Fe2Sb3 (space group R-3c), -0.75% biaxial strain in the (0001) plane; r2SCAN+rVV10; magnetization M: 0.8 Bohr magnetons per atom
Mn3Cu2Zn3 (space group Immm, #71); r2SCAN; magnetization M: 1.4 Bohr magnetons per atom